Q: What does r2SCAN+rVV10 give for the (103) surface of Ca8GeSb (space group P4mm)?
A: The γ_surf is 0.64 J/m².

Q: What does r2SCAN+rVV10 give for a (100) slab of LaInBiSb (space group C2/m)?
A: The γ_surf is 0.88 J/m².